{"compound": "orthorhombic CrPdAs", "space_group": "Pnma", "method": "MACE-MPA-0 (machine-learned potential)", "shear modulus (Hill average) [GPa]": 32.88, "Young's modulus (Hill average) [GPa]": 89.67, "Poisson's ratio (Hill average)": 0.364, "longitudinal speed of sound in a polycrystal [km/s]": 4.333, "transverse speed of sound in a polycrystal [km/s]": 2.006, "elastic Debye temperature [K]": 268.0}
{"compound": "Cs2Pt3Se4", "space_group": "Fmmm", "system": "Br substituting for Se, 1 in 16", "method": "DFT (r2SCAN)", "substitution energy [eV]": 1.2}
{"compound": "triclinic Ta3VO10", "space_group": "P1", "method": "hybrid DFT (HSE06)", "calculated band gap [eV]": 3.4}
{"compound": "tetragonal Sc2Ti2Ge2N", "space_group": "I4/mmm", "system": "(100) surface, thickness t = 10.0 Å", "method": "DFT (r2SCAN)", "surface energy [J/m2]": 1.7}
{"compound": "trigonal HgGeS", "space_group": "P3m1", "system": "(11-20) surface, thickness t = 7.1 Å", "method": "hybrid DFT (HSE06)", "calculated band gap [eV]": 1.5}
{"compound": "monoclinic Ge3Te4", "space_group": "C2/m", "system": "(001) surface, thickness t = 12.4 Å", "method": "GAM", "work function [eV]": 4.7}
{"compound": "orthorhombic In3AsSSe2", "space_group": "Pmn2_1", "system": "(100) surface, thickness t = 4.1 Å", "method": "r2SCAN+D3(BJ)-ATM", "remark": "doubtful: it includes the strain energy of another functional's geometry", "surface energy [J/m2]": 0.4}
{"compound": "AlB2-type VB2", "space_group": "P6/mmm", "system": "S substituting for B, 1 in 16", "method": "DFT (r2SCAN)", "lattice constant a [Å]": 3.020, "lattice constant c [Å]": 3.075, "mean distance from the doped site to its 3 nearest neighbours [Å]": 1.862, "change in volume per atom [%]": 4.445}
{"compound": "cubic CaScZn4", "space_group": "F-43m", "system": "zinc-site mercury (Hg_Zn), substituted fraction x = 1/16", "method": "DFT (r2SCAN)", "substitution energy [eV]": 0.1}
{"compound": "hexagonal Tl3OAt", "space_group": "P6_3/mmc", "system": "neutral vacancy on the astatine sublattice (V_At), periodic cell with 30 atoms", "method": "hybrid DFT (HSE06)", "calculated widest gap near the Fermi level [eV]": 1.530, "largest spin moment on one atom [μB]": 0.021}
{"compound": "monoclinic SrIrCuO5", "space_group": "C2/c", "system": "neutral vacancy on the iridium sublattice (V_Ir), 32 atoms per supercell, pure elements as reference", "method": "DFT (PBEsol)", "remark": "doubtful: the cell, or its vacuum, may be too small for this result", "formation energy [eV]": 5.8}
{"compound": "Mg3RhAl3Si2", "space_group": "P-62m", "method": "DFT (PBEsol)", "bulk modulus [GPa]": 90}